Calculated properties

DFT (LDA) run on hexagonal-diamond Ge, (11-20) surface, 4.0 Å film with H-terminated surfaces (remark: doubtful: it includes the strain energy of another functional's geometry) finished: surface formation energy with respect to the bulk and H2 molecules = 0.285 J m⁻²
SevenNet-0 (machine-learned potential) run on Si, (110) surface, 3.8 Å film with H-terminated surfaces finished: surface formation energy with respect to the bulk and H2 molecules = -0.042 J m⁻²
rSCAN run on ordered Si0.5Ge0.5 (space group R-3m), (11-20) surface, 3.9 Å film with H-terminated surfaces (remark: doubtful: it includes the strain energy of another functional's geometry) finished: surface formation energy with respect to the bulk and H2 molecules = 0.200 J m⁻²
PET-OMAD-S (machine-learned potential) run on SnSi2Ge3 (space group P3m1), (11-20) surface, 8.1 Å film with H-terminated surfaces finished: surface formation energy with respect to the bulk and H2 molecules = 0.206 J m⁻²